When a Zn atom (bonded to 4 O; 2.10 Å from the defect) at an O vacancy holding one H (charge +1; as H on metal; the missing O was bonded to 1 Ga and 3 Zn; nearest metals Ga at 1.8 Å, Zn at 2.1 Å, Zn at 2.3 Å, Zn at 2.8 Å and Zn at 2.9 Å) in amorphous phase of InGaZnO$_4$ (270 K/ps quench) is calculated with r²SCAN (remark: such values missed their lab check; a learned potential made the glass), the ⁶⁷Zn quadrupolar coupling constant C_Q is 36.2 MHz and the asymmetry parameter of the nuclear quadrupole interaction is 0.53.